DFT results

Task: estimate the LDA result for MgCdS2 (P3m1).
Answer: lowest optical phonon at the zone centre (negative if imaginary) 57.62 cm⁻¹